Computed values

Task: estimate the DFT-PBEsol result for Cd2 Hg2 S3 Se3 Zn2 (P1) (P1-ordered, unlike-pair fraction 75%).
Answer: formation energy from the elements -0.5 eV per atom

Q: What does rVV10 give for C11H12FIN4O3 (P1)?
A: The formation energy from the elements is -0.3 eV per atom.

Q: What does SevenNet-0 (machine-learned potential) give for orthorhombic silicon phosphide (Cmc21) (remark: doubtful: it includes the strain energy of another functional's geometry)?
A: The formation energy from the elements is -0.2 eV per atom.
Measurements on it find a formation enthalpy of -62 kJ/mol, or -0.321 eV/atom (298 K, relative to white phosphorus).

Q: What does WC give for Ba1 Bi2 O6 Sr2 (I4/mmm) (remark: doubtful: it includes the strain energy of another functional's geometry)?
A: The formation energy from the elements is -2.1 eV per atom.

Task: estimate the DFT-PBEsol result for Au5 S4 Sc1 (P-1).
Answer: formation energy from the elements -0.4 eV per atom

Q: What does rev-vdW-DF2 give for Se1 Sn1 Te1 (P21/m)?
A: The formation energy from the elements is -0.2 eV per atom.

Q: What does r²SCAN+rVV10 give for Ni3 Ti4 (P6/mmm)?
A: The formation energy from the elements is -0.3 eV per atom.

Task: estimate the DFT (LDA) result for potassium hexafluorobromate (R-3m).
Answer: formation energy from the elements -1.7 eV per atom

Task: estimate the RPA@r²SCAN result for Hg1 Sb1 Te2 (Amm2).
Answer: formation energy from the elements 0.0 eV per atom

Q: What does DFT-PBEsol give for Ga1 Mn1 Pd2 (Fm-3m)?
A: The formation energy from the elements is -0.4 eV per atom.
When Ga1 Mn1 Pd2 (Fm-3m) is measured, the formation enthalpy is -218 kJ/mol (L21).

Q: What does optB88-vdW give for Hf2RePt (P4/mmm)?
A: The formation energy from the elements is -0.8 eV per atom.

Task: estimate the DFT-HSE06 result for LuZrNO2 (Imma) (remark: doubtful: it includes the strain energy of another functional's geometry).
Answer: formation energy from the elements -2.8 eV per atom

Q: What does DFT-r2SCAN give for In1 Ru2 Ti2 (P4/mbm)?
A: The formation energy from the elements is -0.4 eV per atom.

Task: estimate the DFT-r2SCAN result for ordered Ba0.5Sr0.5WO4 (I-4).
Answer: formation energy from the elements -2.9 eV per atom

Q: What does DFT-r2SCAN give for Fe5 Ni1 Pt4 (P4/mmm)?
A: The formation energy from the elements is -0.3 eV per atom.

Task: estimate the DFT (LDA) result for Hf1 Rb4 Te4 (I-42m) (remark: doubtful: it includes the strain energy of another functional's geometry).
Answer: formation energy from the elements -0.9 eV per atom